Simulation summary

C9H6FNO3S (space group P-1) by r²SCAN+D3(BJ)-ATM → formation energy from the elements -0.3 eV atom⁻¹
trigonal YScAu2Sn2 intermetallic (space group P3m1) by PBEsol → formation energy from the elements -0.8 eV atom⁻¹
tetragonal scandium iron gallium germanide Sc2FeGa4Ge2 (space group I4/mmm) by HSE06 → formation energy from the elements -0.4 eV atom⁻¹
hexagonal SrCu3Al2 intermetallic (space group P6/mmm) by PBEsol+D3(BJ) → formation energy from the elements -0.2 eV atom⁻¹
CaZnGe (space group P63/mmc) by PBEsol → formation energy from the elements -0.6 eV atom⁻¹
monoclinic titanium oxide Ti17O47 (space group P2/m) by LDA (remark: doubtful: it includes the strain energy of another functional's geometry) → formation energy from the elements -2.2 eV atom⁻¹
tetragonal Li3PO4 (space group I-42m) by r2SCAN → formation energy from the elements -2.6 eV atom⁻¹; vs observed: Li3PO4 (phase not stated): formation enthalpy -2095.8 kJ/mol (298.15 K)
trigonal In2CuAu3Sn3 intermetallic (space group P3m1) by LDA (remark: doubtful: it includes the strain energy of another functional's geometry) → formation energy from the elements -0.2 eV atom⁻¹
monoclinic potassium zinc iodide KZn2I5 (space group C2) by r2SCAN → formation energy from the elements -1.1 eV atom⁻¹
PuZn2 (space group Fd-3m) by PBEsol → formation energy from the elements -0.3 eV atom⁻¹
ZrPtSe2Te2 (space group P-3m1) by rev-vdW-DF2 → formation energy from the elements -0.6 eV atom⁻¹
tetragonal K2TeAt6 (space group I4/m) by OFR2 (remark: doubtful: it includes the strain energy of another functional's geometry) → formation energy from the elements -0.9 eV atom⁻¹
orthorhombic RuAl2 intermetallic (space group Fddd) by optB88-vdW → formation energy from the elements -0.7 eV atom⁻¹
orthorhombic Nb6Mo5Ni intermetallic (space group Immm) by SevenNet-0 (machine-learned potential) → formation energy from the elements -0.2 eV atom⁻¹
orthorhombic silver zinc bromide Ag2ZnBr4 (space group Aem2) by r2SCAN (remark: doubtful: it includes the strain energy of another functional's geometry) → formation energy from the elements -0.8 eV atom⁻¹
PdCo2AsTe (space group P21/m) by r2SCAN → formation energy from the elements -0.2 eV atom⁻¹
cubic magnesium cadmium germanide MgCdGe (space group F-43m) by LDA → formation energy from the elements -0.1 eV atom⁻¹
tetragonal Ta4Nb3W intermetallic (space group P4/mmm) by PET-OMAD-S (machine-learned potential) → formation energy from the elements 0.0 eV atom⁻¹
Mg5RhAg (space group P4/mmm) by AM05 → formation energy from the elements -0.2 eV atom⁻¹
orthorhombic Ge5SnSe4Te2 (space group Pmm2) by PBEsol → formation energy from the elements 0.0 eV atom⁻¹
tetragonal Mn2Ru4SiGe (space group P4/mmm) by optB88-vdW (remark: doubtful: it includes the strain energy of another functional's geometry) → formation energy from the elements -0.3 eV atom⁻¹
C4H6O2Se2 (space group P-1) by rVV10 → formation energy from the elements -0.4 eV atom⁻¹
tetragonal lead tin cadmium telluride PbSn2Cd2Te5 (space group I4mm) by PBEsol → formation energy from the elements -0.3 eV atom⁻¹
LiFeN (space group Pmn21) by PBEsol → formation energy from the elements -0.5 eV atom⁻¹
Ta3C4 (space group Immm) by BEEF-vdW (remark: doubtful: the cell's symmetry or starting geometry may have kept it from a lower structure) → formation energy from the elements 0.3 eV atom⁻¹
trigonal WTiSi2C4 (space group P3m1), P3m1 order with 30% unlike pairs by PET-OMAD-S (machine-learned potential) → formation energy from the elements 0.1 eV atom⁻¹
trigonal Mn6CN2 (space group P-31m) by SOGGA → formation energy from the elements -0.3 eV atom⁻¹
monoclinic Pd2Cd intermetallic (space group C2/m) by BEEF-vdW → formation energy from the elements -0.3 eV atom⁻¹
CsKMgPb (space group Ama2) by HSE06 (remark: doubtful: it includes the strain energy of another functional's geometry) → formation energy from the elements -0.2 eV atom⁻¹
monoclinic hafnium zirconium titanium telluride HfZr2TiTe8 (space group P2/m) by LDA (remark: doubtful: it includes the strain energy of another functional's geometry) → formation energy from the elements -0.8 eV atom⁻¹
trigonal cadmium zinc selenide CdZn7Se8 (space group P3m1) by r2SCAN → formation energy from the elements -0.8 eV atom⁻¹
rhombohedral YSc3Ru6Ni2 intermetallic (space group R3m) by BLYP (remark: doubtful: it includes the strain energy of another functional's geometry) → formation energy from the elements -0.5 eV atom⁻¹